* Co3Pd (space group R-3m), -3% biaxial strain in the (0001) plane, other dimensions held: EAM (force field) strain energy 31.36 meV/atom, mean biaxial stress (tension positive) -14.86 GPa
* barium strontium tin oxide (Ba2SrSn3O9) (space group P4/mmm), +3% biaxial (001) strain at constant perpendicular cell length: DFT-PBEsol (remark: doubtful) strain energy 25.15 meV/atom
* clinoenstatite (magnesium metasilicate), +3.6% strain applied along the [100] axis: PET-OMat-S (machine-learned potential) strain energy 7.717 meV/atom, stress along the uniaxial loading direction (positive for tension) 6.517 GPa
* GeO7SiY2 (space group Cm), -0.75% strain applied along the [001] axis: MACE-MPA-0 (machine-learned potential) strain energy 0.256 meV/atom, stress along the uniaxial loading direction (positive for tension) -0.778 GPa
* Au2In intermetallic (space group Amm2), (001)-plane biaxial strain: -1.5%: DFT-PBE (remark: doubtful) strain energy 2.665 meV/atom
* O4SiSn (space group Cmmm), -1.5% biaxial (001) strain at constant perpendicular cell length: rigid-ion Morse (force field) strain energy 9.071 meV/atom, mean biaxial stress (tension positive) -9.959 GPa
* Zn2SnGeO6 (space group R3), +0.8% biaxial strain in the (0001) plane: DFT-PBEsol strain energy 1.500 meV/atom, mean biaxial stress (tension positive) 3.114 GPa
* Mg2ZnCl6 (space group C2/m), +1% biaxial strain in the (100) plane: DFT (LDA) strain energy 0.629 meV/atom, mean biaxial stress (tension positive) 0.555 GPa
* barium nickel sulfide (BaNiS2) (space group P4/nmm), -2% strain applied along the [110] axis: PET-MAD-S 1.6 (machine-learned potential) strain energy 4.060 meV/atom, stress along the uniaxial loading direction (positive for tension) -3.070 GPa
* Ga3AlAs3Sb (space group Cm), +0.8% uniaxial strain along [001]: DFT-PBEsol strain energy 0.447 meV/atom, stress along the uniaxial loading direction (positive for tension) 0.805 GPa
* GaIn3S2Se2 (space group P3m1), (0001)-plane biaxial strain: -1.5%: MACE-MPA-0+D3(BJ) (machine-learned potential) strain energy 4.056 meV/atom, mean biaxial stress (tension positive) -1.622 GPa
* titanium orthosilicate (space group P2), -2.4% strain applied along the [010] axis: rigid-ion Morse (force field) strain energy 2.513 meV/atom, stress along the uniaxial loading direction (positive for tension) -2.016 GPa